Crystal; Space group; Case; Method; Remark; Result
O4Sn3Zn; I4mm, No. 107; -; GLLB-SC; -; calculated smallest direct gap 2.909 eV
Cu5La2Ni5; Amm2, No. 38; -; r²SCAN; doubtful: it includes the strain energy of another functional's geometry; E_f -0.22 eV per atom
hieratite (F6K2Si); -; neutral F vacancy defect, 36-atom cell, μi = μi(pure element); SevenNet-l3i5 (machine-learned potential); -; E_f 4.81 eV
W2MoS5Se; -; neutral S vacancy (site 3 of 5) in a sheet, 27-atom cell, from the pure elements; GGA-PBE; -; E_f 2.81 eV
CCsNS; Pnma, No. 62; (100) facet, 4.0 Å thick layer; PBE0@PBE; -; E_vac − E_CBM 1.06 eV
CoCu; P-6m2, No. 187; (11-20) facet, 6.1 Å thick layer; r²SCAN; -; E_vac − EF 4.54 eV
Hf3N5Zr2; C2/m, No. 12; -; GGA-PBE; -; mean Hf–neighbor distance (6 nearest neighbors) 2.258 angstrom
AgCuNiSn; Pmm2, No. 25; In substitutional on Sn (site 2 of 2), x_In = 25%; LAK; -; D(E) averaged from about 0.4 eV below to about 0.4 eV above EF 0.413 states/eV per atom